Within DFT-r2SCAN, TiNiPdPt (space group I-4m2) is found to have an absorption cross section per unit volume of a small sphere in water from 400 to 700 nm of 6.6 μm²/μm³ and an absorption cross section per unit volume of a small sphere in water from 700 to 1350 nm of 3.4 μm²/μm³.
Th2ScB6C3 (space group P6/mmm) was studied in DFT-r2SCAN, where its absorption cross section per unit volume of a small sphere in water from 400 to 700 nm equals 19 μm²/μm³ and its absorption cross section per unit volume of a small sphere in water from 700 to 1350 nm equals 8.9 μm²/μm³.
Within r²SCAN+rVV10, ZrH2Cl3 (space group P63/mmc) is found to have an absorption cross section per unit volume of a small sphere in water from 400 to 700 nm of 2.5 μm²/μm³ and an absorption cross section per unit volume of a small sphere in water from 700 to 1350 nm of 21 μm²/μm³.
Zr2VZnN (space group P4/mmm) was studied in DFT-r2SCAN, where its absorption cross section per unit volume of a small sphere in water from 400 to 700 nm equals 12 μm²/μm³ and its absorption cross section per unit volume of a small sphere in water from 700 to 1350 nm equals 3.8 μm²/μm³.
Within DFT-r2SCAN, PrPdCd (space group P-62m) is found to have an absorption cross section per unit volume of a small sphere in water from 400 to 700 nm of 20 μm²/μm³ and an absorption cross section per unit volume of a small sphere in water from 700 to 1350 nm of 6.5 μm²/μm³.
Au6Zn (space group R-3m) was studied in DFT-r2SCAN, where its absorption cross section per unit volume of a small sphere in water from 400 to 700 nm equals 36 μm²/μm³ and its absorption cross section per unit volume of a small sphere in water from 700 to 1350 nm equals 0.56 μm²/μm³.
Within DFT-r2SCAN, Y4Rh2Ir (space group R-3m) is found to have an absorption cross section per unit volume of a small sphere in water from 400 to 700 nm of 21 μm²/μm³ and an absorption cross section per unit volume of a small sphere in water from 700 to 1350 nm of 5.2 μm²/μm³.
Within DFT-r2SCAN, W3MoCr4 (space group P4/mmm) is found to have an absorption cross section per unit volume of a small sphere in water from 400 to 700 nm of 8.3 μm²/μm³ and an absorption cross section per unit volume of a small sphere in water from 700 to 1350 nm of 3.4 μm²/μm³.